DFT results

PBEsol run on InCuAg2Se4 (I-42m, no. 121), (100) facet, 3.6 Å thin film finished: E_surf = 0.2 J m⁻²
LDA run on Ga2AgPd8 (C2/m, no. 12), (110) facet, 7.6 Å thin film (remark: doubtful: it includes the strain energy of another functional's geometry) finished: E_surf = 2.0 J m⁻²
vdW-DF-C09 run on InCu5 (Cmmm, no. 65), (100) facet, 5.7 Å thin film (remark: doubtful: it includes the strain energy of another functional's geometry) finished: E_surf = 1.8 J m⁻²
LDA run on Ga2CaSiN4 (I-42m, no. 121), (100) facet, 4.9 Å thin film (remark: doubtful: it includes the strain energy of another functional's geometry) finished: E_surf = 2.3 J m⁻²
HISS run on In8Au (I4/mmm, no. 139), (100) facet, 9.8 Å thin film (remark: doubtful: it includes the strain energy of another functional's geometry) finished: E_surf = 0.4 J m⁻²
PBEsol run on elpasolite CrNaK2F6, (110) facet, 11.7 Å thin film finished: E_surf = 0.5 J m⁻²
PBEsol run on Ni2CoRu (R-3m, no. 166), (10-10) facet, 5.1 Å thin film finished: E_surf = 2.8 J m⁻²
r²SCAN run on ordered Cs0.5K0.5CdSb (P-3m1, no. 164), (11-20) facet, 4.8 Å thin film finished: E_surf = 0.3 J m⁻²
r²SCAN run on Ga4Mn2Sc (I4/mmm, no. 139), (101) facet, 4.0 Å thin film finished: E_surf = 1.1 J m⁻²
r2SCAN+rVV10+SOC run on Zn4BeS3Te2 (R3m, no. 160), (11-20) facet, 5.9 Å thin film (remark: doubtful: it includes the strain energy of another functional's geometry) finished: E_surf = 0.4 J m⁻²
r²SCAN run on LaMn2SiN (Cmcm), (100) surface, 7.6 Å film (remark: not the ground state; doubtful: it includes the strain energy of another functional's geometry) finished: E_surf = 1.6 J m⁻²
LDA run on CoRu2 (P-3m1, no. 164), (0001) facet, 12.6 Å thin film (remark: doubtful) finished: E_surf = 2.9 J m⁻²
HSE06 run on Co5Nb (Cmmm, no. 65), (100) facet, 3.6 Å thin film (remark: doubtful: it includes the strain energy of another functional's geometry) finished: E_surf = 1.9 J m⁻²
r²SCAN run on Al2CuPd6 (Fmmm, no. 69), (001) facet, 6.1 Å thin film finished: E_surf = 1.7 J m⁻²
r²SCAN run on InAlSe2 (C2/c), (001) surface, 17.2 Å film finished: E_surf = 0.5 J m⁻²
PET-OMat-S (machine-learned potential) run on TiSnAg2S4 (Pmn2_1, no. 31), (110) facet, 10.5 Å thin film finished: E_surf = 0.1 J m⁻²
BEEF-vdW run on NiPtTa4 (P4/mcc, no. 124), (101) facet, 5.9 Å thin film (remark: doubtful: it includes the strain energy of another functional's geometry) finished: E_surf = 2.6 J m⁻²
r2SCAN+D4+SOC run on Zn4SSe3 (Cm), (010) surface, 3.9 Å film (remark: doubtful: it includes the strain energy of another functional's geometry) finished: E_surf = 0.4 J m⁻²
AM05 run on V6Au (R-3), (10-10) surface, 16.1 Å film (remark: doubtful: it includes the strain energy of another functional's geometry) finished: E_surf = 2.7 J m⁻²
HSE06 run on MgBa2SeO6 (Fm-3m, no. 225), (110) facet, 5.6 Å thin film finished: E_surf = 1.1 J m⁻²
r2SCAN+SOC run on Ag3Pt (C2/m, no. 12), (010) facet, 8.5 Å thin film (remark: doubtful: it includes the strain energy of another functional's geometry) finished: E_surf = 1.3 J m⁻²
SOGGA run on NpAsS (P4/nmm, no. 129), (100) facet, 3.8 Å thin film (remark: doubtful: it includes the strain energy of another functional's geometry) finished: E_surf = 1.2 J m⁻²
HSE06 run on Sc2MgB6 (P6/mmm, no. 191), (10-10) facet, 14.0 Å thin film (remark: doubtful: it includes the strain energy of another functional's geometry) finished: E_surf = 3.1 J m⁻²
r²SCAN run on NaPrO2 (I41/amd), (001) surface, 5.4 Å film finished: E_surf = 0.4 J m⁻²
r2SCAN+SOC run on HgTl (Pm-3m), (110) surface, 10.6 Å film finished: E_surf = 0.3 J m⁻²
PET-OMat-S (machine-learned potential) run on Co2Sb3 (R-3c, no. 167), (10-11) facet, 10.5 Å thin film finished: E_surf = 1.0 J m⁻²
PBEsol run on Pt2GeSn (Pmmn), (100) surface, 7.9 Å film finished: E_surf = 1.2 J m⁻²
r²SCAN run on GaCuSrSi2 (I-4m2, no. 119), (100) facet, 4.3 Å thin film finished: E_surf = 0.9 J m⁻²
r2SCAN+D3(BJ) run on ordered GaP0.5Sb0.5 (I-42d, no. 122), (110) facet, 12.3 Å thin film finished: E_surf = 0.9 J m⁻²
r²SCAN run on YRuSi (P4/nmm), (100) surface, 10.4 Å film finished: E_surf = 1.8 J m⁻²
PBEsol run on Bi4AuPd (P2_1/c, no. 14), (010) facet, 3.4 Å thin film finished: E_surf = 0.6 J m⁻²
r2SCAN+SOC run on Cu4BaP2 (R-3m, no. 166), (10-11) facet, 3.4 Å thin film finished: E_surf = 1.1 J m⁻²